[r²SCAN+rVV10] 1T-VSe2, (0001) facet, outermost layer Se, subsurface V: local magnetic moment of the topmost V atoms = 1.24 Bohr magnetons